Formula  Case  Method  Remark  Result
H-passivated Si(110) with a single H bonded to every outermost Si atom  reaction Si-H* + PCl3 → Si-Cl* + PHCl2, 1.25 nm² supercell  r²SCAN+rVV10  this method missed its lab check on barriers  ETS − EIS, with the adsorbed state as initial state (IS) 1.91 eV; apparent activation energy relative to the separated reactants 1.61 eV
F-terminated α-cristobalite SiO2(101) (4.9 F nm⁻²)  etch step (*O)SiF3 + H(g) → *OH + SiF3(g) (H• breaking the last Si-O back bond, from the O side; once the site has reacted with 2 HF), 1.63 nm² surface cell  HSE06-D3(BJ)//r²SCAN+rVV10 with a CCSD(T) cluster correction  this method missed its lab check on barriers; a lower path may exist; semilocal DFT tends to lower or remove radicals' barriers  E(TS) − E(adsorbed reactants) 1.89 eV; ETS (relative to separated reactants) 1.88 eV; reverse barrier height measured from the adsorbed product state 1.23 eV; ΔE_overall (maximum of later-state minus earlier-state energy, incl. desorption) 1.89 eV